AsH3 on the fully Si–H terminated Si(111) surface, molecularly adsorbed at 0.87 per nm² by r2SCAN+rVV10 => net Bader charge of the adsorbate 0.00 e, vacuum level shift upon adsorption 0.02 eV
normal As–As bond in the vicinity of the In0.5Ga0.5As(001)/Al2O3 interface (In0.5Ga0.5As with As termination), 1.2 Å into the In0.5Ga0.5As from interface 2, the lower As-terminated (001) face of In0.5Ga0.5As against Al2O3, total charge 0, reaction: As-As + H2O → As-OH + H-As by HSE06 (remark: one path at one site in one model; an end point may not be fully relaxed; the end is hardly a minimum; the path dips below its start; not checked against measurements) => reaction energy ΔEr (EFS − EIS) 0.65 eV
Au2Be [#139], J ∥ [010] on (100), single crystal, Fuchs-Sondheimer-type diffuse surfaces with p = 0 by r2SCAN + a Boltzmann size-effect model (remark: not checked against measurements; its bulk resistivity comes from a calculation that missed its lab check) => resistivity of a 5 nm wide square wire at 295 K 24.1 μΩ cm, resistivity of a 10 nm wide square wire at 295 K 16.3 μΩ cm, resistivity of a 20 nm wide square wire at 295 K 12.2 μΩ cm
F2 adsorbed on hydroxylated monoclinic HfO2(-111) with 2.3 × 10¹⁴ terminal and 2.3 × 10¹⁴ bridging OH per cm², coverage 0.76 per nm², reacted: split into 2 × F (on Hf), 1 F-F bond opened by r2SCAN+rVV10 (remark: not checked against measurements; other products may be lower) => reactive adsorption energy from the gas (negative if exothermic) -4.74 eV